| Crystal | Symmetry | Case | Functional | Density of states within about 0.4 eV of the Fermi energy [states/eV per atom] |
|---|---|---|---|---|
| Mg-Y-Sc-Zn compound MgYSc2Zn4 | R-3m, No. 166 | La(Y) center, La doping level: 25% | DFT (PBEsol) | 0.652 |